Calculations on the Ba0.7Si0.3O1.3/4H-SiC heterojunction with r²SCAN with hybrid band edges (remark: a learned potential made the glass) yield a valence-band offset ΔE_v (barrier for holes) of 1.337 eV.
With r²SCAN+rVV10, we obtain for Bi4Te3(10-14) (R-3m)/Rb2ZnCl4(011) (Pnma) a work of separation of 0.18 J/m^2, a shortest nearest-neighbor distance across the interface of 3.19 Å and an interface dipole potential step ΔV of 0.70 eV.
With a dielectric-dependent hybrid + spin-orbit coupling, we obtain for Na0.5Ag0.5SbO3/LaAlO3, coherently strained to (001)-oriented LaAlO3 (remark: this method failed a lab check: barrier for electrons) a ΔE_c (second layer relative to the first layer) of 3.224 eV.
With r²SCAN+rVV10, we obtain for the MgO(110) (rock salt type)/Au(001) interface an interfacial distance of 2.35 Å.
With r2SCAN meta-GGA, we obtain for La2Sn5 on Si(111) a γ_int of 0.23 J/m^2.
Calculations on PbTiO3/SrSnO3, coherently strained to (001)-oriented SrSnO3 with a dielectric-dependent hybrid + spin-orbit coupling (remark: this method failed a lab check: barrier for electrons) yield a ΔE_c (second layer relative to the first layer) of 0.177 eV.
With r²SCAN with hybrid band edges, we obtain for the Tm0.9Ga0.1O1.5/GaN heterojunction (remark: a learned potential made the glass; 4f levels left out) a valence-band offset ΔE_v (barrier for holes) of 1.292 eV.
Calculations on P-3m1 Hf2N2S(0001) on R3m MoS2(0001) with r²SCAN+rVV10 yield a work of separation of 0.37 J/m^2, a shortest nearest-neighbor distance across the interface of 3.06 Å and an interface dipole potential step ΔV of 0.09 eV.